First-principles data

HfO2 (P42/nmc), B on Hf's site by DD-RSH-CAM (remark: this method missed its lab check) => triple donor level (3+/2+) above E_v 2.03 eV, triple donor level (3+/2+) below E_c 5.29 eV
t-phase HfO2 (space group P42/nmc) with 3.12 cation% Sc and 3.12 cation% Nb, relaxed lattice parameters and positions (zero stress), one Hf30ScNbO64 SQS, no configurational averaging by DFT (LDA) (remark: not checked against measurements) => shortest pseudocubic lattice parameter 5.000 angstrom, intermediate pseudocubic lattice parameter 5.001 angstrom, maximum pseudocubic lattice parameter 5.100 angstrom